Simulation summary

AgLaSSe (space group R-3m, rhombohedral) / MACE-MPA-0 (machine-learned potential) / ΔEf -1.39 eV per atom
Heusler FeCo2In (space group Fm-3m) / PBEsol+DMFT / largest lasting magnetic moment of any d shell in the paramagnetic regime 2.678 μ_B / largest instantaneous d-shell moment m_inst 2.853 μ_B
CsBe4P3 (cesium beryllium phosphide) (space group P4/mmm, tetragonal) / PBEsol / volume 16.6 Å³ per atom
K2TeBr4I2 (space group C2/m, monoclinic) / HSEsol / theoretical Eg^dir 2.651 eV
Ca2HgI4 (calcium mercury iodide) (space group R-3m, rhombohedral) / r2SCAN / me* 0.83 m0
La2Fe2Al2C (lanthanum iron aluminum carbide) (space group C2/m, monoclinic) / r2SCAN / volume 19.1 Å³ per atom
Ca3InO (space group Pm-3m) / HSE06 / frequency of the lowest Γ-point optical mode (negative values denote imaginary frequencies) 107.8 cm^-1
PdPt2Sb2 (palladium platinum antimonide) (space group R-3m, rhombohedral), -2% uniaxial strain along [1-100] / optB86b-vdW / N(E) within ~0.2 eV of EF 0.372 states/eV per atom
intermetallic Sc3CoIn2 (space group P4/mmm, tetragonal), +2.4% biaxial strain in the (110) plane, other dimensions held / PBEsol (remark: doubtful) / strain energy 13.41 meV atom⁻¹
Co3NiMn4 (space group Im-3m) / LDA / theoretical electronic band gap 0.00 eV
intermetallic ZnLaSn (space group P4/nmm, tetragonal) / MACE-MPA-0 (machine-learned potential) / modulus of rigidity (Hill average) 21.13 GPa / modulus of elasticity (Hill average) 56.13 GPa / single-crystal elastic constant C11 75.31 GPa / single-crystal elastic constant C12 35.23 GPa / single-crystal elastic constant C13 41.43 GPa / single-crystal elastic constant C33 117.0 GPa
MgB2GeO6 (space group R-3, rhombohedral), +3% biaxial strain in the (11-20) plane / LDA / volume 8.9 Å³ per atom
ordered Ni2Ge0.5Si0.5 (space group P4mm, tetragonal) / PET-OMat-S (machine-learned potential) / ΔEf -0.38 eV per atom
ordered Hf0.5Zr0.5Zn (space group P4/mmm, tetragonal) / PBEsol+SOC / N(E) within ~0.2 eV of EF 0.251 states/eV per atom / average electron speed at the Fermi level 3.081 10⁵ m/s
SrCuGe (space group I41md) / HSEsol / theoretical electronic band gap 0.00 eV
ordered MgSe0.8Te0.2 (space group R3m, rhombohedral) / r2SCANh / theoretical electronic band gap 2.64 eV